DFT results

PtMoTe4 [P-3m1] | optB88-vdW (remark: doubtful) | N(E) within ~0.2 eV of E$_F$: 0.568 states/eV per atom
Mg2LaNi9 [R-3m] | PBE | volume per atom: 13.7 Å³/atom